Computed values

Compound	Symmetry	Case	Functional	Remark	Formation energy [eV]
F1 H4 Na5	R-3m, rhombohedral	V_{H}^0 defect (site 2 of 2), 40-atom cell, from the pure elements	r²SCAN	-	1.3
Bi4 Ca2 Mg1 Zn1	I-4m2, tetragonal	V_{Ca}^0 defect, 32-atom cell, from the pure elements	WC	doubtful: it includes the strain energy of another functional's geometry	2.7
Mg2 Pb2 Se3 Te1	P1, triclinic	Se_{i}^0 defect, 32-atom cell, from the pure elements	HSE	doubtful: it includes the strain energy of another functional's geometry	0.0
Ba1 Fe1 I1 O6	P312, trigonal	V_{O}^0 defect, 27-atom cell, from the pure elements	rMS-RPBEl	not the ground state; doubtful: it includes the strain energy of another functional's geometry	0.2
Al1 As2 In3 P2	C2, monoclinic	V_{Al}^0 defect, 32-atom cell, from the pure elements	HSE	doubtful: it includes the strain energy of another functional's geometry	5.3
Ga3 In4 Sb7	Imm2, orthorhombic	V_{Sb}^0 defect (site 7 of 7), 28-atom cell, from the pure elements	HSE	doubtful: it includes the strain energy of another functional's geometry	2.7
Ca2 P3 Pt7 Sc1	I-4m2, tetragonal	Pt_{P}^0 defect (4-fold site), 26-atom cell, from the pure elements	r2SCAN+D3(BJ)-ATM	doubtful: it includes the strain energy of another functional's geometry	3.1
In3NPSb	Cm	neutral Sb-on-P antisite (site 2 of 2), 36-atom cell, from the pure elements	GGA-PBEsol	-	0.9
Hf2 Pd9 Zr1	P4/mmm, tetragonal	V_{Pd}^0 defect (site 2 of 4), 24-atom cell, from the pure elements	SOGGA	doubtful: it includes the strain energy of another functional's geometry	2.8
C2 Hf1 Ti3	P6_3/mmc, hexagonal	V_{Hf}^0 defect, 48-atom cell, from the pure elements	r²SCAN	-	2.6
Al4 As1 Ga4 P7	P1, triclinic	V_{Ga}^0 defect (site 3 of 4), 32-atom cell, from the pure elements	r²SCAN	-	4.8
As1 Si5 Y8	I-4, tetragonal	As_{Si}^0 defect (site 1 of 2), 28-atom cell, from the pure elements	GGA-PBEsol	-	-1.3
Cs5 Cu1 Sb2	R-3m, rhombohedral	Sb_{Cu}^0 defect, 32-atom cell, from the pure elements	r²SCAN	-	-0.4
Ba2 Hg1 Sb2	Cmc2_1, orthorhombic	V_{Hg}^0 defect, 30-atom cell, from the pure elements	SevenNet-l3i5 (machine-learned potential)	-	0.6
CoPtGe2	P21/m	neutral Co-on-Pt antisite, 32-atom cell, from the pure elements	MS-B86bl	doubtful: it includes the strain energy of another functional's geometry	1.0
Cr3 Ga1 Hf1 Se8	R3m, rhombohedral	H_{i}^0 defect, 26-atom cell, from the pure elements	HSE	doubtful: it includes the strain energy of another functional's geometry	1.0
Ag2 Cr1 F8 Ga1	Cmmm, orthorhombic	V_{Ag}^0 defect, 24-atom cell, from the pure elements	SCAN+rVV10	doubtful: it includes the strain energy of another functional's geometry	1.3
Ga2 Mg1 N4 Sn1	Pm, monoclinic	Mg_{Sn}^0 defect, 32-atom cell, from the pure elements	revTPSS	doubtful: it includes the strain energy of another functional's geometry	1.3
C1 N5 Ta5 V1	P3m1, trigonal	Vac_{V}^0 defect, 48-atom cell, from the pure elements	HSE	doubtful: it includes the strain energy of another functional's geometry	3.7
O8 Rb1	P4/mmm, tetragonal	Rb_{i}^0 defect, 36-atom cell, Rb-rich	rVV10	-	-1.9
B4 Ga1 P4 Sb1	I-4, tetragonal	Ga_{Sb}^0 defect, 40-atom cell, from the pure elements	LDA	doubtful: it includes the strain energy of another functional's geometry	1.7
Al2 Cu5 V1	Pmmm, orthorhombic	Vac_{V}^0 defect, 32-atom cell, from the pure elements	PET-OMat-S (machine-learned potential)	-	0.3
La5 Lu1 O9	P3m1, trigonal	V_{O}^0 defect (site 8 of 9), 45-atom cell, from the pure elements	GGA-PBEsol	-	6.6
As3 Cd2 Sb1 Sn2	C2, monoclinic	V_{Sn}^0 defect, 32-atom cell, from the pure elements	MACE-MPA-0 (machine-learned potential)	-	1.0
Hg1 S5 Se2 Zn6	R3m, rhombohedral	V_{S}^0 defect (site 1 of 5), 42-atom cell, from the pure elements	r²SCAN	-	4.1
C1 Hf1 Te1 Zr1	P6_3mc, hexagonal	H_{i}^0 defect, 32-atom cell, from the pure elements	GGA-PBEsol	-	0.7
Ga3AlN4	Fmm2	neutral Al-on-Ga antisite (site 1 of 3), 32-atom cell, from the pure elements	r2SCAN+D3(BJ)	-	-1.9
Hf1 S2 Ta1 Te2	P3m1, trigonal	V_{Hf}^0 defect, 24-atom cell, from the pure elements	r2SCAN+D3(BJ)	-	4.6
Pd2 Si3 Y3	P2_1/m, monoclinic	V_{Si}^0 defect (4-fold site), 32-atom cell, from the pure elements	PET-OMat-S (machine-learned potential)	-	2.1
Mn2 Se3 V1	Pm, monoclinic	Vac_{Se}^0 defect (next to 2 Mn and 2 V), 24-atom cell, from the pure elements	rVV10	-	3.0
Cd6 Hg1 Te7	R3m, rhombohedral	V_{Cd}^0 defect (site 6 of 6), 42-atom cell, from the pure elements	GGA-PBEsol	-	2.3
IrAlO4	I41md	neutral N interstitial, 48-atom cell, from the pure elements	BEEF-vdW	doubtful: it includes the strain energy of another functional's geometry	5.4